## GaVO4 (I41/amd), constrained to the ScVO4 lattice
evGW@r2SCAN results
computed VBM–CBM gap: 4.6 eV